{"compound": "amorphous SiO2 with 4.1 Si-CH3 per nm²", "system": "Si atom (in a molecule with no bond to the surface; bonded to 4 O) of intact adsorbed Si(OEt)4, coverage 0.69 per nm²", "method": "r2SCAN+rVV10", "remark": "one small patch, and a learned potential made the glass", "smallest bonded Si–O distance [Å]": 1.62, "maximum Si–O bond length [Å]": 1.63, "height z (z = 0 at the top heavy atom of the adsorbate-free surface) [Å]": 1.4}